Simulation summary

Task: estimate the DFT (r2SCAN) result for Ga2PtPd3La2 (P3m1).
Answer: DOS(EF) 0.48 per eV per atom

Task: estimate the DFT (r2SCAN) result for HfCr6Ga6 (Imm2).
Answer: DOS(EF) 0.44 per eV per atom